[r2SCAN meta-GGA] ZrGe [Fm-3m], dilute-limit Ga incorporation: enthalpy of solution of Ga = 0.48 eV, enthalpy of solution of Ga at saturation = 0.82 eV, volume change per Ga solute atom = -0.3 Å³, ΔH_sol(saturation) − ΔH_sol(elemental reference) = 0.34 eV